DFT-r2SCAN predicts that the (100) surface of Ag3SiTe4 (I-42m) (6.2 Å film) has an average DOS within approximately ±0.2 eV of the Fermi level of 0.630 states/eV per atom.